First-principles data

ordered InTe₀.₅S₀.₅ in P4/mmm by r2SCAN+SOC → D(E) averaged from about 0.2 eV below to about 0.2 eV above E_F 0.354 states/eV per atom, average band velocity magnitude at E_F 9.156 10⁵ m/s
PbCd2SnSe4 in Pmm2 by PET-OMAD-S (machine-learned potential) → average volume per atom 25 Å³/atom
Al1 Ir4 Ta3 in P4/mmm by SOGGA → average volume per atom 15 Å³/atom
As1 B2 Sb1 in P4̄m2 by DFT-r2SCAN → average volume per atom 16 Å³/atom
Pt3CuAl2 in P3m1 by DFT-r2SCAN → average volume per atom 14 Å³/atom
TiNbSi4 in F222, -3.6% uniaxial strain along [010] by SCAN → D(E) averaged from about 0.2 eV below to about 0.2 eV above E_F 0.244 states/eV per atom
Mn3Al5 in Cmmm by PBEsol+DMFT → maximum long-time d-shell magnetic moment in the paramagnetic phase 2.305 μB, maximum short-time (τ = 0) d-shell moment 2.784 μB
C₁₀H₁₀Cl₂CdN₆O₂ in P1̄, +2.4% isotropic strain within the (001) plane by TASK → calculated E_g (direct) 3.247 eV
C4 Cr3 Nb1 in Pm3̄m, -3% isotropic strain within the (001) plane by PET-OMat-S (machine-learned potential) → average volume per atom 9 Å³/atom
B4 Cr1 Ti1 in P6/mmm by HSEsol → average volume per atom 8 Å³/atom
cubic double perovskite strontium aluminum tantalate by RS-DDH → calculated band gap 5.8 eV
Hf1 Mg2 Sc2 in I4/mmm, using the Mg₂Sc₂Ti cell parameters by revTPSS → D(E) averaged from about 0.2 eV below to about 0.2 eV above E_F 0.817 states/eV per atom
Al6 As5 P1 in R3 by HLE17 → calculated band gap 2.5 eV
Al6 Ba5 in P6̄m2 by SCAN+rVV10 → average volume per atom 32 Å³/atom
Ba2 Ir1 Nb1 O6 in Fm3̄m by DFT-PBEsol → bulk modulus 192 GPa
Ge1 S1 U1 in I4/mmm by DFT-PBEsol (remark: without LO-TO splitting) → highest-frequency Γ mode without LO–TO splitting 306 cm⁻¹
La1 Ru1 Si1 Sn1 in P2₁/m by DFT-r2SCAN → average volume per atom 22 Å³/atom
Ag1 Ga1 O4 Zn2 in I4̄2m, at 4 gigapascals by DFT-PBEsol → average volume per atom 12 Å³/atom
CrGaB2O6 in R-3, +2.25% uniaxial strain along [0001] by AK13 (remark: doubtful) → direction-averaged hole mass m_h (harmonic mean) 3.508 m_0
Ag2 Ce1 K2 S4 in C2/m, -1.5% [001] uniaxial strain by DFT-PBEsol → average volume per atom 23 Å³/atom
CoCu4In3 in P3m1 by DFT-PBEsol → formation enthalpy 0.3 eV/atom
Al1 Mn1 in P4/mmm, +1.2% isotropic strain within the (001) plane by DFT-PBEsol (remark: not the ground state) → average volume per atom 13 Å³/atom
Fe₂Si (diiron silicide) in P3̄m1, FM by OFR2 → D(E) averaged from about 0.4 eV below to about 0.4 eV above E_F 0.535 states/eV per atom, spin polarization ratio near the Fermi energy 44.29 %, maximum spin magnetic moment on a single atom 2.575 μB
Al5 Ga1 P6 in P31m, -0.5% [112̄0] uniaxial strain by SevenNet-l3i5 (machine-learned potential) → average volume per atom 21 Å³/atom